scalar-relativistic PBE0 predicts that an isolated system of one neutral palladium atom and one neutral tellurium atom (head-on impact, CM-frame energies, lowest electronic state obtained) (remark: not checked against measurements) has a distance of closest approach at 1 eV of 1.921 Å, a distance of closest approach at 3 eV of 1.843 Å, a distance of closest approach at 10 eV of 1.682 Å, a distance of closest approach at 30 eV of 1.479 Å, a distance of closest approach at 100 eV of 1.222 Å and a distance of closest approach at 300 eV of 0.975 Å.
r²SCAN+rVV10 gives the reaction [C5H14NSi]* + Hf(OiPr)4 → OiPr* + [C5H14NSi]Hf(OiPr)3* (Hf(OiPr)4 = tetraisopropoxohafnium) at a full inhibitor layer of (dimethylamino)trimethylsilane (bound by SiMe3(NMe2) → SiC5H14N* + ½ H2; 2.0 per nm²) on W(110) (clean surface) (simulation cell cross-section 1.48 nm²) a dTS(Hf–N), reacting atoms of 2.37 Å, a dTS(Hf–O), reacting atoms of 2.78 Å and a dTS(O–W), reacting atoms of 2.27 Å.
r²SCAN+rVV10 gives a free-standing (110) film of 2 cation layers cut from non-polar orthorhombic (Pbcn) ZrO2 (indexed on a 5.0 × 5.6 × 5.2 Å cell, bare, held to its symmetry) (remark: not checked against measurements; the Pbcn crystal isn't quite a minimum; keeps its phase only while its symmetry is held) an ECoN in cation layer 1 from the surface (mean of both sides) of 5.3.
r²SCAN+rVV10 gives the reaction Si-O + HF → Si-F + H-O of one molecule with one Si-O bond in phosphosilicate glass with one P to eight Si (modelled as Si32P4O74) (at one 1.61 Å bond picked as typical, with the attacked Si bonded to 4 O, and the leaving O to 2 Si at an angle of 162° to the bond) (remark: the glass is a bond-switching model; a higher saddle may lie on the way) a computed transition-state band gap at Γ of 5.76 eV.